Q: What does PBEsol (partly with r²SCAN force constants) + T-matrix and Boltzmann transport give for substitutional Hf on the Ga site (Hf_Ga) in ZnInGaO4 (space group R3m, No. 160) (ordered model, q = +1, n_def = 1×10²⁰ cm⁻³, without phonon-carrier scattering) (remark: the same calculation in r2SCAN missed its lab check on dopants that give free carriers; the real, disordered material conducts heat much less well)?
A: The mean phonon-defect scattering rate from the mass change alone (1 THz) is 0.30 ns⁻¹.

Task: estimate the HSE06 (partly with r²SCAN force constants) + T-matrix and Boltzmann transport result for Fe on Si's site in 3C-SiC (space group F-43m) (charge +2, 2 unpaired electrons, no free-carrier scattering, 1e20 defects/cm³) (remark: the same calculation in r2SCAN missed its lab check on dopants that give free carriers; leaves out scattering by the defect's spin or reorientation; from a small supercell, whose images affect the defect strongly).
Answer: mean phonon-defect scattering rate from the mass change alone (2 THz) 0.070 ns⁻¹, mean phonon-defect scattering rate from the mass change alone (3 THz) 0.42 ns⁻¹, mean phonon-defect scattering rate from the mass change alone (4 THz) 1.7 ns⁻¹, mean phonon-defect scattering rate from the mass change alone (6 THz) 21 ns⁻¹, mean phonon-defect scattering rate from the mass change alone (8 THz) 96 ns⁻¹ and mean phonon-defect scattering rate from the mass change alone (12 THz) 41 ns⁻¹